- 3C-SiC (space group F-43m), Ni on Si's site, charge +2, no free-carrier scattering, 1e20 defects/cm³, 300 K, relaxation-time approximation: HSE06 (partly with r²SCAN force constants) + T-matrix and Boltzmann transport (remark: the same calculation in r2SCAN missed its lab check on dopants that give free carriers; the defect's scattering is probably a little low; may not be converged in the phonon mesh; from a small supercell, whose images affect the defect strongly) phonon frequency (below which 50% of the heat is carried) 2.7 THz, phonon mean free path (below which 50% of the heat is carried) 1300 nm